Simulation summary

r2SCAN+rVV10 predicts that the tetragonal (P42/nmc) phase of ZrO2 doped with Sr on 6.25% of cation sites, with 3.12% of the O sites vacant for charge compensation (Zr30Sr2O62 SQS supercell, one configuration, matched to the polar phase's (001) plane at 0% biaxial strain, own lowest-energy orientation) (remark: the tetragonal cell is distorted, and is tetragonal only on average) has a mean Bader charge of Sr of 1.60 e, a mean Bader charge of Zr of 2.69 e and a mean Bader charge of O of -1.35 e.
r2SCAN+rVV10 predicts that Pca2₁ HfO2 with 6.25% Sr on cation sites, compensated by vacancies on 3.12% of O sites (no applied stress, one SQS realization with cell contents Hf30Sr2O62) has a mean Bader charge of Sr of 1.59 e, a mean Bader charge of Hf of 2.72 e and a mean Bader charge of O of -1.37 e.
r2SCAN+rVV10 predicts that (Sr, Mo) co-doped monoclinic ZrO2 (P21/c) with 6.25% Sr and 6.25% Mo on the cation sites (no applied stress, one SQS realization with cell contents Zr28Sr2Mo2O64) has a mean Bader charge of Sr of 1.58 e, a mean Bader charge of Zr of 2.68 e, a mean Bader charge of Mo of 2.85 e and a mean Bader charge of O of -1.31 e.
r2SCAN+rVV10 gives Sr-doped monoclinic ZrO2 (P21/c) with Sr on 3.12% of cation sites and charge-compensating vacancies on 1.56% of O sites (Zr31SrO63 SQS supercell, one configuration, matched to the polar phase's (001) plane at -3% biaxial strain, own lowest-energy orientation) a mean Bader charge of Sr of 1.59 e, a mean Bader charge of Zr of 2.67 e and a mean Bader charge of O of -1.34 e.